Crystal & Symmetry & Method & Lowest optical phonon at the zone centre (negative if imaginary) [cm⁻¹] \\
\hline
Sb2RuFeO6 & C2/m & MACE-MPA-0 (machine-learned potential) & -286.9 \\
TaTiSiGe & Pm & PET-OMat-S (machine-learned potential) & 100.3 \\